Simulation summary

## ordered HgSi0.25Ge0.75S [#8]
HSE06 hybrid DFT results
theoretical band gap: 0.00 eV

## Mg2Sc2Pd(110) slab [#139], film thickness 6.9 Å
DFT (PBEsol) results
remark: doubtful
density of states within about 0.2 eV of the Fermi level: 0.921 states/eV per atom

## Ti5Ge3 [#193], Au substituting for Ti (Au_Ti) (15-fold site), sublattice concentration 1/20
SevenNet-l3i5 (machine-learned potential) results
substitution energy: 1.10 eV

## SrB2MnO6 [#148], neutral O vacancy defect (Vac_O), periodic cell with 40 atoms
r2SCAN meta-GGA results
mean outward shift of the defect site's first shell of neighbours: 0.900 Å
largest shift of a host atom: 1.017 Å

## IrRu8 [#139]
DFT (PBEsol) results
lattice constant a: 8.009 Å
lattice constant c: 3.773 Å
density: 13.73 g/cm³
mean distance to the nearest neighbour: 2.657 Å
mean distance from Ru to its 12 nearest neighbours: 2.668 Å

## SnGe3C2 [P3m1], (11-20) surface, 7.2 Å film
HSE06 hybrid DFT results
density of states within about 0.2 eV of the Fermi level: 0.166 states/eV per atom

## Ba2CaUO6(010) slab [#14], film thickness 6.1 Å
DFT-LDA results
ionization energy: 4.87 eV

## ordered Sn0.5Ge0.5SSe [#8], ultrathin sheet, 2 ML
rev-vdW-DF2 results
remark: doubtful: the gap is so narrow that the bands may be inverted
electron effective mass: 0.31 electron masses

## SrPtO3 [Cmcm], (110) surface, 9.2 Å film
r2SCAN meta-GGA results
surface energy: 1.59 J/m²

## ordered Cd0.2Hg0.2Zn0.6Se [#44]
Stillinger-Weber (force field) results
bulk modulus: 60 GPa

## CsKO [#12]
MACE-MPA-0 (machine-learned potential) results
bulk modulus: 9 GPa

## chalcopyrite CuAlS2 [I-42d], Sn substituting for Cu, 1 in 10
CAM-B3LYP results
remark: doubtful
theoretical widest gap near the Fermi level: 2.992 eV
theoretical gap between filled and empty levels: 2.992 eV
experimental value: undoped CuAlS2 (chalcopyrite, I-42d): band gap = 3.5 eV (direct)